First-principles data

According to r2SCAN, SrPbO2 in P-3m1 has a heat of formation of -1.93 eV atom⁻¹. At the PBEsol level, Co8CuIr2Ni in C2 shows a heat of formation of 0.07 eV atom⁻¹. According to PET-OMat-S (machine-learned potential), As2In3P in I-4m2 has a heat of formation of -0.23 eV atom⁻¹. According to HSE06, BrCl5Cs2KMo in I4mm (remark: doubtful: it includes the strain energy of another functional's geometry) has a heat of formation of -1.73 eV atom⁻¹.